An O atom (bonded to 2 In and 2 Zn at 1.97 to 2.29 Å) in amorphous indium gallium zinc oxide with an atomic ratio of In:Ga:Zn = 2:1:3 (melt-quench model no. 4, without defects) was studied in r2SCAN (remark: such values missed their lab check; a learned potential made the glass), where its ¹⁷O C_Q equals 3.09 MHz and its quadrupole asymmetry parameter η equals 0.24. Within r2SCAN, an O atom (bonded to 1 In, 2 Ga and 1 Zn; 3.81 Å from the defect) at interstitial H (charge -1; as a hydroxyl; nearest metals Ga at 2.5 Å, In at 2.7 Å, In at 2.8 Å, In at 3.0 Å and Ga at 3.0 Å) in amorphous indium gallium zinc oxide with an atomic ratio of In:Ga:Zn = 2:3:1 (remark: such values missed their lab check; a learned potential made the glass; it may ionize in a larger cell; metals trap two of the electrons, and in HSE06 such forms are almost never as stable as charge +1) is found to have a ¹⁷O C_Q of -1.71 MHz and a quadrupole asymmetry parameter η of 0.84. An O atom (bonded to 3 In and 1 Ga; 2.36 Å from the defect) at an O vacancy (charge +2; the missing O was bonded to 1 In and 2 Ga; nearest metals Ga at 2.2 Å, Ga at 2.3 Å, In at 2.5 Å, Ga at 2.8 Å and Ga at 3.6 Å) in indium gallium oxide (amorphous, 1 In per 1 Ga) was studied in HSE06 on r2SCAN geometries (remark: such values missed their lab check; a learned potential made the glass; the sign means little, as η is near 1), where its ¹⁷O C_Q equals -3.56 MHz. Within LAK on r2SCAN geometries, an O atom (neighbours Ga at 1.78 Å (which has 4 O), In at 2.11 Å (5 O), In at 2.15 Å (6 O); 2.78 Å from the defect) at an O vacancy holding one H (charge +1; as H on metal; the missing O was bonded to 3 Ga; nearest metals Ga at 1.6 Å, Ga at 2.8 Å, Ga at 2.9 Å, In at 3.1 Å and Ga at 3.5 Å) in indium gallium oxide (amorphous, 1 In per 2 Ga) (remark: such values missed their lab check; a learned potential made the glass) is found to have a ¹⁷O C_Q of 4.41 MHz and a quadrupole asymmetry parameter η of 0.78. Within LAK on r2SCAN geometries, an O atom (bonded to 3 In and 1 Ga; 2.72 Å from the defect) at interstitial H (charge -1; as H on metal; nearest metals Ga at 1.6 Å, In at 2.1 Å, Ga at 3.0 Å, Ga at 3.1 Å and Ga at 3.4 Å) in indium gallium oxide (amorphous, 2 In per 1 Ga) (remark: such values missed their lab check; a learned potential made the glass; usually not the lowest form at this charge; the sign means little, as η is near 1) is found to have a ¹⁷O C_Q of 1.74 MHz. An O atom (bonded to 3 In and 1 Zn; 3.97 Å from the defect) at interstitial H (charge -1; as H on metal; nearest metals In at 1.9 Å, In at 1.9 Å, In at 2.5 Å, In at 3.1 Å and In at 3.4 Å) in indium zinc oxide (amorphous, 2 In per 1 Zn) was studied in r2SCAN (remark: such values missed their lab check; a learned potential made the glass; the structure isn't a minimum in HSE06; usually not the lowest form at this charge; includes a lasting rearrangement of the glass), where its ¹⁷O C_Q equals -2.46 MHz and its quadrupole asymmetry parameter η equals 0.36. An O atom (bonded to 2 In and 1 Ga at 1.82 to 2.14 Å) in indium gallium oxide (amorphous, 3 In per 1 Ga) (melt-quench model no. 5, without defects) was studied in HSE06 on r2SCAN geometries (remark: such values missed their lab check; a learned potential made the glass), where its ¹⁷O C_Q equals 4.18 MHz. An O atom (bonded to 2 Ga and 1 Zn at 1.87 to 1.96 Å) in gallium zinc oxide (amorphous, 1 Ga per 1 Zn) (melt-quench model no. 7, without defects) was studied in HSE06 on r2SCAN geometries (remark: such values missed their lab check; a learned potential made the glass), where its ¹⁷O C_Q equals 6.57 MHz.